Simulation summary

| formula | space group | system | functional | result |
|---|---|---|---|---|
| Mg2Ir5AlB2 | P4/mbm, tetragonal | neutral point defect v(Ir) (14-fold site), supercell of 40 atoms | PBEsol | DOS within ~0.4 eV of E_F 0.289 states/eV per atom |
| Ga6AlP4As3 | Imm2, orthorhombic | - | HISS+SOC | calculated width of the largest electronic gap close to E_F 2.214 eV; calculated HOMO-LUMO energy gap ΔE_HL 2.214 eV |